Computed values

compound  system  method  remark  result
the aqueous cleavage of the Hf-O bond of Hf(OH)3-OZr(OH)3 (a cluster model of doped or mixed HfO2) by H3PO4  3 further explicit waters, etchant at 1 mol/L, a path on which the metal first binds the new group  ωB97M-V/C-PCM//B3LYP-D4  this method missed its lab check; the change with temperature is unreliable; the metal has fewer neighbors than in many solids, so may react far more easily than its film; the metal may hold too few waters; ωB97M-V's barriers on metals are below measured ones; forms with a further bridge, which can be much lower, were left out  log10 of the Eyring rate per bond in s⁻¹ (80 °C, 1 mol/L of etchant) 1.6; log10 of the Eyring rate per bond in s⁻¹ (160 °C, 1 mol/L of etchant) 3.6
aqueous oxidation of the Ge-Ge bond of Ge(OGeH3)(GeH3)2-GeH3 (a cluster model of germanium under its native oxide) by peracetic acid  3 further explicit waters, etchant at 1 mol/L, multistep oxidation  LC-ωPBE-D3(BJ)/SMD//B3LYP-D4  this method missed its lab check; the change with temperature is unreliable; ωB97M-V's barriers for Ge and SiGe are far above those from measured etch rates  log10 of the Eyring rate per bond in s⁻¹ (80 °C, 1 mol/L of etchant) -7.7
Ti(OH)₃-NHTi(OH)₃ + HCl reaction in water (Ti–N cleavage, cluster model of an oxidized Ti nitride surface)  3 further explicit waters, etchant at 1 mol/L, its parts already together, a path on which the metal first binds the new group  ωB97M-V/C-PCM//B3LYP-D4  this method missed its lab check; the change with temperature is unreliable; rough, as its top isn't a saddle; the metal has fewer neighbors than in many solids, so may react far more easily than its film; the metal may hold too few waters; ωB97M-V's barriers on metals are below measured ones; forms with a further bridge, which can be much lower, were left out  log10 of the Eyring rate per bond in s⁻¹ (80 °C, 1 mol/L of preassociated etchant) 9.2
aqueous-phase rupture of the Si–O linkage by H2O, facilitated by H₃PO₄, in gallium silicate modeled as the cluster SiF₃-OGa(OH)₂(H₂O)  3 further explicit waters, etchant at 1 mol/L, associative path  LC-ωPBE-D3(BJ)/SMD//B3LYP-D4  this method missed its lab check; the change with temperature is unreliable; the vibrations don't confirm a saddle; the metal has fewer neighbors than in many solids, so may react far more easily than its film; the metal may hold too few waters; forms with a further bridge, which can be much lower, were left out  log10 of the Eyring rate per bond in s⁻¹ (80 °C, 1 mol/L of etchant) 7.1; log10 of the Eyring rate per bond in s⁻¹ (160 °C, 1 mol/L of etchant) 6.8